Crystal & Symmetry & Case & Functional & Result \\
\hline
Y3Hf2ZrP6 & C2/m & - & r²SCAN & formation energy per atom -1.67 eV atom⁻¹ \\
Pb3CdSSe3 & Imm2 & -1% biaxial strain in the (001) plane & GLLB-SC & theoretical band gap 1.42 eV \\
Pt3PdSi2 & C222 & - & GGA-PBEsol & formation energy per atom -0.74 eV atom⁻¹ \\
Sn₂CdPb₂S₅ & R3̄m & (0001) plane strained biaxially by -1.5% & r²SCAN & lowest q = 0 optical phonon frequency ν_opt (minus sign if imaginary) 27.53 cm-1 \\